First-principles data

When CsKS3 (Cmc21) is calculated with r2SCAN+rVV10, the mean Bader charge (Cs) is 0.79 e, the mean Bader charge (K) is 0.83 e and the mean Bader charge (S) is -0.54 e.

We ran DFT-r2SCAN on MgB2C2 (Pnnm) and found that its mean Bader charge (Mg) is 1.69 e, its mean Bader charge (B) is 1.86 e and its mean Bader charge (C) is -2.71 e.

When ordered Hf0.5Ti0.5V2 (F-43m) is calculated with DFT-r2SCAN, the mean Bader charge (Hf) is 0.94 e, the mean Bader charge (Ti) is 1.10 e and the mean Bader charge (V) is -0.51 e.

When Ta7Fe6 (R-3m) is calculated with DFT-r2SCAN, the mean Bader charge (Ta) is 0.48 e and the mean Bader charge (Fe) is -0.56 e.

We ran DFT-r2SCAN on TiFe4Pt (F-43m) and found that its mean Bader charge (Ti) is 1.46 e, its mean Bader charge (Fe) is -0.06 e and its mean Bader charge (Pt) is -1.23 e.

We ran r2SCAN+U+rVV10 on ordered VI1.5Br1.5 (Pm) and found that its mean Bader charge (V) is 1.52 e, its mean Bader charge (I) is -0.43 e and its mean Bader charge (Br) is -0.58 e.

We ran DFT-r2SCAN on NiIr2InB (P4/mmm) and found that its mean Bader charge (Ni) is 0.19 e, its mean Bader charge (Ir) is -0.57 e, its mean Bader charge (In) is 0.99 e and its mean Bader charge (B) is -0.05 e.

We ran r2SCAN+rVV10 on C6H12Cl2HgN4O3 (P-1) and found that its mean Bader charge (Hg) is 0.97 e, its mean Bader charge (C) is 0.93 e, its mean Bader charge (O) is -1.25 e, its mean Bader charge (N) is -1.27 e, its mean Bader charge (H) is 0.28 e and its mean Bader charge (Cl) is -0.55 e.